- ZnSiN2 (space group I-42d, #122), 300 K: r2SCAN meta-GGA median free path (heat carriers) 640 nm, median speed (heat carriers) 4.9 km/s, median lifetime (heat carriers) 97 ps
- Ba4Cu3ScO9 (space group Pm-3n, #223), 600 K: r2SCAN meta-GGA median free path (heat carriers) 16 nm, median speed (heat carriers) 2.9 km/s, median lifetime (heat carriers) 4.8 ps
- Al3AsTe3 (space group Cm), at 300 K: r2SCAN+rVV10 median free path (heat carriers) 45 nm, median speed (heat carriers) 1.7 km/s, median lifetime (heat carriers) 27 ps
- Sc2S3-type Lu2Se3, 300 K: r2SCAN+rVV10 median free path (heat carriers) 65 nm, median speed (heat carriers) 1.8 km/s, median lifetime (heat carriers) 30 ps